Computed values

Q: What does MS-PBEl give for the magnesium silicide MgSi in Pnma, No. 62 (remark: doubtful: it includes the strain energy of another functional's geometry)?
A: The enthalpy of formation is -0.01 eV atom⁻¹.

Q: What does MS2 give for AlB2N2P in I-4m2, No. 119?
A: The enthalpy of formation is -0.70 eV atom⁻¹.

Q: What does PBEsol give for Li3Sr3P2Sb in P-62m, No. 189?
A: The enthalpy of formation is -0.98 eV atom⁻¹.

Task: estimate the r2SCAN+D4+SOC result for B5P3AsSb in R3m (remark: doubtful: it includes the strain energy of another functional's geometry).
Answer: enthalpy of formation -0.16 eV atom⁻¹

Q: What does PBEsol give for SnHg4Se4Te in I-4m2, No. 119?
A: The enthalpy of formation is -0.16 eV atom⁻¹.

Q: What does PBEsol give for ZrNb3C2N2 in P4/mmm, No. 123?
A: The enthalpy of formation is -1.01 eV atom⁻¹.

Q: What does HSE06 give for the lutetium nickel silicide LuNi2Si2 in I4/mmm, No. 139?
A: The enthalpy of formation is -0.85 eV atom⁻¹.

Q: What does LDA give for the barium tungsten sulfide BaW2S6 in C2/m, No. 12 (remark: doubtful: it includes the strain energy of another functional's geometry)?
A: The enthalpy of formation is -0.96 eV atom⁻¹.

Task: estimate the r²SCAN result for the potassium lithium titanium sulfide KLi3TiS4 in P-43m, No. 215.
Answer: enthalpy of formation -1.56 eV atom⁻¹

Task: estimate the HSE06 result for Sc2Pd2PBiO2 in P4mm, No. 99.
Answer: enthalpy of formation -1.79 eV atom⁻¹

Task: estimate the PBEsol result for the potassium magnesium telluride K2MgTe2 in Ibam, No. 72.
Answer: enthalpy of formation -1.02 eV atom⁻¹

Q: What does MACE-MPA-0 (machine-learned potential) give for Sc2Te2S in R-3m, No. 166 (remark: doubtful: it includes the strain energy of another functional's geometry)?
A: The enthalpy of formation is -1.36 eV atom⁻¹.

Q: What does HSE06 give for ordered Hg0.5Zn0.5O in R3m, No. 160?
A: The enthalpy of formation is -0.76 eV atom⁻¹.

Q: What does vdW-DF2 give for the cesium potassium iodide CsK2I3 in P-3m1, No. 164?
A: The enthalpy of formation is -1.83 eV atom⁻¹.

Q: What does SevenNet-l3i5+D3(BJ) (machine-learned potential) give for ordered Cs0.5Rb1.5S in P-4m2, No. 115?
A: The enthalpy of formation is -1.12 eV atom⁻¹.

Task: estimate the r²SCAN result for HInSe2 in R3m.
Answer: enthalpy of formation -0.37 eV atom⁻¹

Q: What does HSE06 give for BaLaZn2In2 in P-3m1?
A: The enthalpy of formation is -0.51 eV atom⁻¹.

Task: estimate the rVV10 result for Na2PbSe2O8 in R-3m, No. 166 (remark: doubtful: it includes the strain energy of another functional's geometry).
Answer: enthalpy of formation -1.22 eV atom⁻¹

Task: estimate the MACE-MPA-0+D3(BJ) (machine-learned potential) result for K2NaTa3O9 in P-3m1.
Answer: enthalpy of formation -2.87 eV atom⁻¹

Q: What does SevenNet-l3i5 (machine-learned potential) give for the Mg-La-Ag-Au compound Mg6La4AgAu in Fmm2, No. 42 (remark: doubtful: it relaxed to a cell whose proportions differ from the given one's by over 8%)?
A: The enthalpy of formation is -0.25 eV atom⁻¹.

Task: estimate the r2SCAN+D3(BJ) result for the tungsten oxide W2O3 in P6_3/mmc, No. 194.
Answer: enthalpy of formation -1.18 eV atom⁻¹

Q: What does rSCAN give for the tantalum boride TaB2 in P6_3/mmc, No. 194 (remark: doubtful: it includes the strain energy of another functional's geometry)?
A: The enthalpy of formation is -0.71 eV atom⁻¹.
In the lab, TaB2 (P6/mmm) shows a formation enthalpy of -209.2 kJ/mol (298 K).

Q: What does AM05 give for Lu2PtAl in Amm2 (remark: doubtful: it includes the strain energy of another functional's geometry)?
A: The enthalpy of formation is -0.76 eV atom⁻¹.

Q: What does PBEsol give for Mo4Cu3Pt in Fmm2?
A: The enthalpy of formation is 0.08 eV atom⁻¹.

Q: What does r2SCAN+SOC give for the Mg-La-Cu-Au compound MgLaCuAu in R3m, No. 160?
A: The enthalpy of formation is -0.49 eV atom⁻¹.

Q: What does WC give for the scandium gallium aluminum nitride ScGaAl2N4 in P3m1, No. 156 (remark: doubtful: it includes the strain energy of another functional's geometry)?
A: The enthalpy of formation is -1.45 eV atom⁻¹.

Task: estimate the PET-OMat-S (machine-learned potential) result for the In-Cu-Sn compound InCu4Sn in F-43m, No. 216.
Answer: enthalpy of formation 0.01 eV atom⁻¹

Q: What does WC give for NbSi in Pnma (remark: doubtful: it includes the strain energy of another functional's geometry)?
A: The enthalpy of formation is -0.61 eV atom⁻¹.

Q: What does HSE06+D3(BJ) give for PtVTe3S in P3m1?
A: The enthalpy of formation is -0.64 eV atom⁻¹.

Task: estimate the SevenNet-l3i5 (machine-learned potential) result for ordered Ta0.5Nb1.5Ni in Fmm2, No. 42.
Answer: enthalpy of formation -0.21 eV atom⁻¹

Q: What does HSE06 give for the mercury cadmium tin selenide HgCdSn2Se4 in C2/m, No. 12 (remark: doubtful: it includes the strain energy of another functional's geometry)?
A: The enthalpy of formation is -0.37 eV atom⁻¹.

Task: estimate the r2SCAN+rVV10 result for Cd3Mg2STe4 in R3m, No. 160 (remark: doubtful: it includes the strain energy of another functional's geometry).
Answer: enthalpy of formation -0.77 eV atom⁻¹